Calculations on PbFe2ZrO6 [R3] with DFT (PBEsol) (remark: doubtful) yield a me* of 6.12 m0. With DFT (PBE), we obtain for ErHf₄Fe₅Sn₅ [No. 160] a formation enthalpy of -0.13 eV per atom.